{"formula": "Ga4InN3PSb", "sg": "Cm", "xc": "optPBE-vdW", "remark": "doubtful: it includes the strain energy of another functional's geometry", "energy of mixing from InGa4P4Sb and InGa4N4Sb in the Cm structure [meV/atom]": 64.67}